Computed values

YWB₄ (Pbam) (element: B) was studied in r2SCAN, with a core hole, where its average B 1s core-electron binding energy (CEBE) in the core-hole approach equals 187.38 eV and its range of B 1s core-level binding energies across sites equals 0.10 eV.